Computed values

With HSE, we obtain for a substitutional sulfur impurity at the selenium site in trigonal Sn₃SeTe₂ in P3̄m1, #164 (1 in 4) (remark: doubtful: the cells may differ in a second way, such as a distortion that only some of them made, so their differences needn't come from the stated change) a calculated largest gap near EF of 0.366 eV and a calculated HOMO-LUMO energy gap ΔEHL of 0.366 eV.

With r²SCAN, we obtain for the (010) monoclinic BaSn₅Te₆ surface in C2/m, #12 (13.6 Å film) an average nearest-neighbor distance of 3.021 Å, a film thickness t from the outermost nuclear positions of 11.90 Å and a minimum atomic pair distance r_min of 2.908 Å.

With r²SCAN, we obtain for tetragonal KAg₂PSe₄ in I4̄2m, #121 a volume of 26 Å^3/atom.

Calculations on Pb substituting for Li (site 2 of 2) in Li3AlGa2O6 in C2/m (1 in 12) with GGA-PBEsol yield an energy of substitution of 7.5 eV.

With rev-vdW-DF2, we obtain for monoclinic Ca₄LaY₃Te₇S in C2/m, #12 (middle pair) (remark: doubtful: it includes the strain energy of another functional's geometry) a binding energy Eb of the defect pair (negative for attraction) of 0.261 eV.

With HSE, we obtain for a substitutional germanium impurity at the silicon site in orthorhombic Ta₅B₂Si in Fmmm, #69 (1 in 4) an energy of substitution of 0.6 eV.

With r²SCAN, we obtain for the neutral zirconium vacancy (20-fold site) in monoclinic ZrCuAl₂ in C2/m, #12 (36-atom cell) a DOS near EF (about ±0.4 eV) of 0.333 states/eV per atom.

With HSEsol, we obtain for the (100) monoclinic CrRu₂ surface in C2/m, #12 (4.6 Å film) a DOS near EF (about ±0.2 eV) of 0.790 states/eV per atom.

Calculations on a substitutional lead impurity at the silver site in rhombohedral PtAgCu₅Al in R3m, #160 (1 in 4) with r2SCAN-L (remark: doubtful: it includes the strain energy of another functional's geometry) yield an energy of substitution of 0.6 eV.

Calculations on tetragonal Zr₂WGe₂ in P4/mbm, #127 with PET-OMAD-S (machine-learned potential) yield a volume of 17 Å^3/atom.

Calculations on the neutral silver vacancy in trigonal Sc₃Pt₂Ag₃ in P31m, #157 (24-atom cell) with r²SCAN yield a DOS near EF (about ±0.4 eV) of 0.600 states/eV per atom.

With SevenNet-0 (machine-learned potential), we obtain for tetragonal Mo₅Ir₄Ni in P4/mmm, #123 (remark: without LO-TO splitting) a highest phonon wavenumber at q = 0 (without LO–TO splitting) of 243 cm⁻¹.

Calculations on tetragonal Pt₁₂AuSb₃ in P4/mmm, #123 with r²SCAN yield a DOS near EF (about ±0.4 eV) of 0.498 states/eV per atom.

Calculations on orthorhombic Co₆GaAl₅ in Cmmm, #65 with r²SCAN yield a lattice constant a of 3.998 Å, a length of lattice vector b of 11.99 Å and a cell parameter along the c axis of 5.652 Å.

Calculations on the (101̄0) trigonal PdAuSb₂ surface in P3̄m1, #164 (3.7 Å film) with GGA-PBEsol yield a work function Φ of 4.9 eV.

With GGA-PBEsol, we obtain for a substitutional titanium impurity at the scandium site in tetragonal ScNi₂Ag in P4/mmm, #123 (1 in 8) an energy of substitution of 0.8 eV.